Simulation summary

NaCu4Sb2 (sodium copper antimonide) (space group R-3m, rhombohedral), r²SCAN geometry; DFT (PBEsol); v_F (Fermi-surface average) 8.04 ×10⁵ m/s
Ba3Al2Ge2 (space group Immm), r2SCAN structure, axes a < b < c; DFT (r2SCAN); v_F (Fermi-surface average) 3.87 ×10⁵ m/s
transjordanite (dinickel phosphide), r²SCAN geometry; DFT (PBEsol); v_F (Fermi-surface average) 3.49 ×10⁵ m/s
Nb-Rh compound NbRh3 (space group P63/mmc, hexagonal), r²SCAN geometry; hybrid DFT (HSE06); v_F (Fermi-surface average) 6.55 ×10⁵ m/s
Sc3RhC4 (scandium rhodium carbide) (space group Immm, orthorhombic), r²SCAN geometry, a < b < c setting; DFT (r2SCAN) (remark: the lattice has imaginary phonons at 295 K in one or more functionals); v_F (Fermi-surface average) 4.56 ×10⁵ m/s
BaAg2As2 (barium silver arsenide) (space group I4/mmm, tetragonal), r²SCAN geometry; hybrid DFT (HSE06); v_F (Fermi-surface average) 4.95 ×10⁵ m/s
β-Sr2GeN2, r²SCAN geometry, a < b < c setting; LAK (remark: its Fermi surface is small, so slight doping could change this greatly); v_F (Fermi-surface average) 3.24 ×10⁵ m/s
TiNiAs (space group Pnma), r2SCAN structure, axes b < a < c; hybrid DFT (HSE06); v_F (Fermi-surface average) 3.13 ×10⁵ m/s
Sr4In2N (space group I41/amd), r2SCAN structure; r2SCAN+SOC; v_F (Fermi-surface average) 3.49 ×10⁵ m/s
SrZnSi (strontium zinc silicide) (space group P63/mmc, hexagonal), r²SCAN geometry; r2SCAN+SOC; v_F (Fermi-surface average) 4.59 ×10⁵ m/s
Mo3S4 (space group R-3), r2SCAN structure; DFT (PBEsol); v_F (Fermi-surface average) 2.00 ×10⁵ m/s
Ta2Te3 (space group C2/m), r2SCAN structure, axes b < c < a; r2SCAN+SOC (remark: without dispersion, so weakly bound layers or chains may lie too far apart); v_F (Fermi-surface average) 2.52 ×10⁵ m/s